## shorted ferroelectric capacitor with P4mm KNbO₃(001) meeting the terminal Ir plane of IrAl(001) at both interfaces, 17-cation-layer film, NbO₂ termination, CsCl-structured IrAl strained to the film lattice, abrupt monodomain model
r2SCAN+rVV10 results
remark: not checked against measurements; the electrode is strained by up to 6.1%; carriers spilled into the film in r2SCAN+rVV10, so barriers and fields reflect a pinned band edge, not the interface
out-of-plane zero-field polarization of the structure at the film center: 28.8 μC/cm2

## P4mm PbTiO₃(001) slab between two SrO-terminated SrRuO₃(001) electrodes held at the same potential, 17 cation planes thick, ending in TiO2, cubic perovskite SrRuO3 strained to fit the film, abrupt single-domain model, with Hf in place of all the outermost cations at its top interface, polarized toward the top interface
r2SCAN+rVV10 results
remark: not checked against measurements; a band edge is near the Fermi level in r2SCAN+rVV10, so carriers may spill into the film
out-of-plane zero-field polarization of the structure at the film center: 59.5 μC/cm2

## shorted metal-ferroelectric-metal structure of Pca2_1 Hf₀.₅Zr₀.₅O₂(001) with W(111) as top and bottom electrodes, single-domain cation-ordered film of 8 cation layers, sharp interfaces, bcc W electrodes strained to the film lattice, P relative to cubic fluorite
r2SCAN+rVV10 results
remark: not checked against measurements; the electrode is strained by up to 6.7%
P⊥ (E = 0, mid-film structure, vs. cubic fluorite): 62.8 μC/cm2
electric flux density at the center of the film: 64.4 μC/cm2
out-of-plane strain ε33 at the film's midplane (reference: bulk at the same in-plane lattice): -0.5 %

## a shorted capacitor of polar (Pca21) Hf0.5Zr0.5O2 (001) between Ta-ended TaN(111) electrodes, 4 cation planes thick, ordered alloy, rock-salt TaN strained to fit the film, abrupt single-domain model, polarization counted from cubic fluorite
r2SCAN+rVV10 results
remark: not checked against measurements; rough, as the film has no bulk-like middle; an electrode reconstructed
P⊥ (E = 0, mid-film structure, vs. cubic fluorite): 68.9 μC/cm2
out-of-plane strain ε33 at the film's midplane (reference: bulk at the same in-plane lattice): -1.4 %

## a shorted capacitor of wurtzite Al0.67Sc0.33N (0001) between Pt(111) electrodes, 8 cation planes thick, ordered alloy with zigzag chains of the rarer cation, fcc Pt strained to fit the film, single domain, with 1 N added for each outermost cation at its top interface, polarized away from the top interface
r2SCAN+rVV10 results
remark: not checked against measurements; an interface reacted
polarisation perpendicular to the film for its central atomic structure at E = 0, relative to the h-BN-like layered phase: 105.7 μC/cm2
electric flux density at the center of the film: 105.3 μC/cm2
out-of-plane strain ε33 at the film's midplane (reference: bulk at the same in-plane lattice): -0.1 %

## a shorted capacitor of wurtzite AlN (0001) between Ti-ended TiN(111) electrodes, 10 cation planes thick, rock-salt TiN strained to fit the film, abrupt single-domain model
r2SCAN+rVV10 results
remark: not checked against measurements
polarisation perpendicular to the film for its central atomic structure at E = 0, relative to the h-BN-like layered phase: 135.9 μC/cm2
out-of-plane strain ε33 at the film's midplane (reference: bulk at the same in-plane lattice): 0.0 %
bulk value of the average out-of-plane cation–anion polar shift: 0.59 Å

## CoSi₂(001)/Pca2_1-Hf₀.₅Zr₀.₅O₂(001)/CoSi₂(001) junction in short circuit with Si termination of both electrodes, 8 cation planes thick, ordered alloy, fluorite-type CoSi2 strained to fit the film, abrupt single-domain model, polarization counted from cubic fluorite, with 1 O removed for each outermost cation at its top interface, polarized toward the top interface
r2SCAN+rVV10 results
remark: not checked against measurements; the electrode is strained by up to 5.1%
P⊥ (E = 0, mid-film structure, vs. cubic fluorite): 44.8 μC/cm2
electric flux density at the center of the film: 42.4 μC/cm2
out-of-plane strain ε33 at the film's midplane (reference: bulk at the same in-plane lattice): 0.4 %

## wurtzite ZnO(0001) film sandwiched between N-terminated TaN(111) electrodes under short-circuit conditions, monodomain ferroelectric 8 cation layers thick, rocksalt-structured TaN strained to be commensurate with it, sharp interfaces
r2SCAN+rVV10 results
remark: not checked against measurements; an electrode reconstructed; carriers spilled into the film in r2SCAN+rVV10, so barriers and fields reflect a pinned band edge, not the interface
polarisation perpendicular to the film for its central atomic structure at E = 0, relative to the h-BN-like layered phase: 86.8 μC/cm2

## Pca2_1 HfO₂(111) ferroelectric capacitor with Ir(111) electrodes under short-circuit boundary conditions, thickness 6 cation planes, fcc-Ir strained in plane to the ferroelectric, atomically sharp interfaces, monodomain, polarization with respect to the cubic fluorite phase
r2SCAN+rVV10 results
remark: not checked against measurements
P⊥ (E = 0, mid-film structure, vs. cubic fluorite): 33.4 μC/cm2
electric flux density at the center of the film: 33.8 μC/cm2
out-of-plane strain ε33 at the film's midplane (reference: bulk at the same in-plane lattice): 0.1 %
bulk value of the average out-of-plane cation–anion polar shift: 0.17 Å

## wurtzite AlN(0001) film sandwiched between Hf-terminated HfN(111) electrodes under short-circuit conditions, monodomain ferroelectric 8 cation layers thick, rocksalt-structured HfN strained to be commensurate with it, sharp interfaces
r2SCAN+rVV10 results
remark: not checked against measurements
polarisation perpendicular to the film for its central atomic structure at E = 0, relative to the h-BN-like layered phase: 139.3 μC/cm2
electric flux density at the center of the film: 143.3 μC/cm2
out-of-plane strain ε33 at the film's midplane (reference: bulk at the same in-plane lattice): 0.4 %
bulk value of the average out-of-plane cation–anion polar shift: 0.59 Å

## metal-ferroelectric-metal stack of (001)-oriented P4mm PbTiO₃ and Pt(001) electrodes at zero bias, 17 cation planes thick, ending in TiO2, fcc Pt strained to fit the film, abrupt single-domain model, with Zr in place of all the outermost cations at its top interface, polarized toward the top interface
r2SCAN+rVV10 results
remark: not checked against measurements; a band edge is near the Fermi level in r2SCAN+rVV10, so carriers may spill into the film
out-of-plane zero-field polarization of the structure at the film center: 100.3 μC/cm2
electric flux density at the center of the film: 101.6 μC/cm2

## wurtzite Al₀.₇₅Sc₀.₂₅N(0001) film sandwiched between Si-terminated CoSi₂(111) electrodes under short-circuit conditions, 8 cation planes thick, ordered alloy with zigzag chains of the rarer cation, fluorite-type CoSi2 strained to fit the film, abrupt single-domain model
r2SCAN+rVV10 results
remark: not checked against measurements; an electrode reconstructed
polarisation perpendicular to the film for its central atomic structure at E = 0, relative to the h-BN-like layered phase: 118.5 μC/cm2
electric flux density at the center of the film: 119.8 μC/cm2
out-of-plane strain ε33 at the film's midplane (reference: bulk at the same in-plane lattice): 0.2 %

## a shorted capacitor of polar (Pca21) ZrO2 (001) between Ti(0001) electrodes, 8 cation planes thick, hcp Ti strained to fit the film, abrupt single-domain model, polarization counted from cubic fluorite
r2SCAN+rVV10 results
remark: not checked against measurements; the film became distorted at an interface
P⊥ (E = 0, mid-film structure, vs. cubic fluorite): 51.0 μC/cm2
electric flux density at the center of the film: 50.8 μC/cm2
out-of-plane strain ε33 at the film's midplane (reference: bulk at the same in-plane lattice): 0.2 %
bulk value of the average out-of-plane cation–anion polar shift: 0.29 Å

## metal-ferroelectric-metal stack of (001)-oriented P4mm PbZr₀.₅Ti₀.₅O₃ and Ag(001) electrodes at zero bias, 17 cation planes thick, ending in PbO, ordered alloy, fcc Ag strained to fit the film, single domain
r2SCAN+rVV10 results
remark: not checked against measurements; an interface reacted
out-of-plane zero-field polarization of the structure at the film center: 82.6 μC/cm2
electric flux density at the center of the film: 82.1 μC/cm2
out-of-plane strain ε33 at the film's midplane (reference: bulk at the same in-plane lattice): -0.1 %

## P4mm BaTiO₃(001) slab between two SrO-terminated SrRuO₃(001) electrodes held at the same potential, single-domain TiO₂-terminated slab at -1% biaxial misfit strain, 17 cation layers thick, cubic perovskite SrRuO₃ constrained to the slab's in-plane lattice, abrupt contacts
r2SCAN+rVV10 results
remark: not checked against measurements; a band edge is near the Fermi level in r2SCAN+rVV10, so carriers may spill into the film
out-of-plane zero-field polarization of the structure at the film center: 28.5 μC/cm2

## wurtzite AlN(0001) capacitor with short-circuited Mo(110) electrodes, film: 10 cation layers, single domain, electrodes: BCC Mo strained to film, interfaces: abrupt
r2SCAN+rVV10 results
remark: not checked against measurements
polarisation perpendicular to the film for its central atomic structure at E = 0, relative to the h-BN-like layered phase: 136.5 μC/cm2
electric flux density at the center of the film: 137.7 μC/cm2
out-of-plane strain ε33 at the film's midplane (reference: bulk at the same in-plane lattice): 0.1 %
bulk value of the average out-of-plane cation–anion polar shift: 0.59 Å